DFT results

* reaction Hf(cyclo[C(CH2)CHCHCHCH])(CH3O)(MeCp)(CH3)* → Hf(CH3O)(MeCp)(CH3)* + cyclo[C(CH2)CHCHCHCH]* on Si-terminated HfSi(210) (axes b < c < a): r²SCAN+rVV10//rev-vdW-DF2 (remark: the same calculation in rev-vdW-DF2 missed its lab check; an adsorbate's ring lies on the surface, and has nearly left its metal) reaction barrier measured from the adsorbed reactant 0.52 eV
* Si2N2O (Cmc21), Al on Si's site next to Al on Si's site, charge +1, spin 3/2, about C1 symmetry, nucleus: N with 1 Si at 1.74 Å and 2 Al at 1.86 to 1.88 Å, with the most spin: HSE06 smallest-magnitude principal value of the ¹⁴N hyperfine tensor -3.38 MHz, ¹⁴N HFC principal value Aii (second largest in magnitude) -4.33 MHz, largest-magnitude principal value of the ¹⁴N hyperfine tensor 33.7 MHz, core-polarization contribution to the ¹⁴N isotropic hyperfine coupling constant -13.0 MHz
* [Mo(C2H4NO2)(H2O)4]2+ cation in aqueous media, octahedral, quartet, ligand bound by 1 amine N and 1 carboxyl O; ligand, in any protonation state: glycinate: B3LYP-D4/C-PCM with no outer waters internuclear distance between the most positively charged H and the O bonded to it 0.973 angstrom, vibrational ZPE 445.5 kJ/mol, number of atoms coordinated to Mo 6
* glassy Ga2O3, Ga atom (with a share of the trapped electrons; neighbours O at 1.81, 1.85, 1.87 and 1.94 Å; nearest metal Ga at 2.77 Å; 3.61 Å from the defect) at an O vacancy (charge 0; the missing O was bonded to 3 Ga; nearest metals Ga at 2.1 Å, Ga at 2.1 Å, Ga at 2.3 Å, Ga at 3.0 Å and Ga at 3.2 Å): HSE06 ΔSCF on r²SCAN geometries (remark: not checked against measurements; a learned potential made the glass) gallium 2p core-level binding energy minus its mean value in the film without defects -0.64 eV
* a-Ga-Zn-O (cation ratio Ga:Zn = 2:1), Ga atom (bonded to 4 O; 3.63 Å from the defect) at interstitial H (charge -1; as a hydroxyl; nearest metals Ga at 2.4 Å, Ga at 2.4 Å, Ga at 2.6 Å, Ga at 2.9 Å and Ga at 3.0 Å): HSE06 on r²SCAN geometries (remark: such values missed their lab check; a learned potential made the glass; metals trap two of the electrons; includes a lasting rearrangement of the glass) ⁷¹Ga QCC (C_Q) 15.3 MHz
* glassy In2O3, In atom (bonded to 5 O; 3.41 Å from the defect) at interstitial H (charge +1; as a hydroxyl; nearest metals In at 2.6 Å, In at 2.6 Å, In at 2.6 Å, In at 2.7 Å and In at 2.8 Å): r2SCAN (remark: not checked against measurements; a learned potential made the glass; without the cell's charged background, about 0.2 eV higher per unit of positive charge; with the core hole its sign may differ) initial-state In 1s core-level shift (CLS) from the mean In binding energy in the defect-free film 0.07 eV, initial-state In 1s core-level binding energy shift relative to the same atom in the defect-free structure 0.08 eV
* initially bare Cu(111), then modified (added Br: 13.7 per nm²), recoil ejection of CuBr from the surface, kick along the outward normal to the group CuBr as a whole with ligands that it shared with its neighbours, which has 3 Cu-Br and 1 Br-Cu bonds to the surface and whose Cu lies 1.39 Å below the highest atom, 0.66 nm² cell at 0 K: r2SCAN ⟨d(Cu-Br)⟩ to the surface before the kick 2.50 angstrom, pre-kick Br-Cu surface-attachment bond length 2.33 angstrom, length of the group's internal Cu-Br bond before the kick 2.33 angstrom, net Bader (AIM) charge on the group in the pre-recoil state 0.17 e, atoms-in-molecules (AIM) charge on the kicked Cu before the impulse 0.61 e, mean partial charge from Bader analysis on the bromine attached to it before momentum transfer -0.44 e
* SiH2I coadsorbed with a pre-existing C6H6 adlayer (1.7 per nm²) on Si-terminated C54-TiSi2(111), simulation cell of 1.82 nm² in the surface plane: RPBE//rev-vdW-DF2 (remark: the same calculation in rev-vdW-DF2 missed its lab check on clean surfaces) ΔE_form with SiH4, HI and H2 gases as the energy reference -0.84 eV
* NiAl (Pm-3m), rhenium substitutional on nickel (ReNi), chemical potentials bounded by the elemental phases or spontaneous vacancy formation, competing compounds not considered: optB86b-vdW on r²SCAN geometries (remark: not checked against measurements) solution energy of Re under Ni-rich conditions, relative to bulk Re 1.42 eV, solution energy of Re under Al-rich conditions, relative to bulk Re 0.35 eV
* FeSi-type RuSi (P213), lithium interstitial (Li_i), μi = μi(pure element) for every species: rev-vdW-DF2 with HSE06 band edges (remark: an unsure finite-size correction; a lower state may be missing; not checked against measurements) ΔHf (EF = E_VBM + Eg/2) 2.63 eV, stable charge state q at midgap EF 1 e
* CuCl(110), reaction Cu* + Cl* + THF(g) → Cu vacancy + CuCl(THF)(g) at a top Cu atom (originally bonded to 3 Cl), lateral cell area of 1.60 nm²: RPBE//r²SCAN+rVV10 (remark: not checked against measurements; the whole slab distorted, so it may not be the real surface) overall reaction energy per atom removed 0.45 eV
* rhombohedral YOF (R-3m), potassium interstitial (K_i), μi = μi(pure element) for every species: r²SCAN with HSE06 band edges (remark: a lower state may be missing; not converged with the cell's size; not checked against measurements) ΔHf (EF = E_VBM + Eg/2) 2.28 eV, stable charge state q at midgap EF 1 e
* monoclinic HfO2 (P21/c), indium–niobium complex (InHf–NbHf), total magnetic moment 1 μB for q = -1 and 2 μB for q = -2, metastable configuration at q = -1: r2SCAN (remark: the pair isn't bound at some charges; this method missed its lab check) E(−/2−) - E_VBM 4.00 eV, E_CBM - E(−/2−) 0.59 eV
* Si(GeH3)3-H cluster modelling SiGe, with its Si-H bond oxidized by H2O2 + HF in aqueous solution, extra explicit H2O: 3, etchant: 1 M and preassociated, oxidation: single-step: ωB97M-V/C-PCM//B3LYP-D4 (remark: this method missed its lab check; the change with temperature is unreliable) log₁₀(k_TST/s⁻¹) per bond (80 °C, [preassociated etchant] = 1 M) -10.6
* GaP, phosphorus-on-gallium antisite defect (PGa), charge +1, spin 1/2, about C3v symmetry, nucleus: Ga with 4 P at 2.36 to 2.37 Å, 9.86 Å from the atom with the most spin, mean of 3 alike: HSE06 site spin magnetisation (Voronoi-cell integration) 0.004 electrons, p contribution to the site's PAW-sphere spin magnetisation 0.002 electrons
* amorphous In-Ga-Zn oxide (In:Ga:Zn = 10:1:1), O atom (bonded to 3 In and 1 Zn at 2.17 to 2.44 Å), defect-free, quenched sample 6: LAK on r²SCAN geometries (remark: such values missed their lab check; a learned potential made the glass; the sign means little, as η is near 1) ¹⁷O quadrupolar coupling constant C_Q -1.56 MHz